{"compound": "BaMgSe2", "space_group": "R3m", "method": "PET-MAD-S 1.6 (machine-learned potential)", "single-crystal elastic constant C44 [GPa]": 28.45, "Poisson's ratio from the Hill-averaged bulk and shear moduli": 0.266, "polycrystalline longitudinal elastic wave velocity vl [km/s]": 4.251, "aggregate shear-wave velocity VS [km/s]": 2.399, "Debye temperature derived from elastic moduli [K]": 263.1}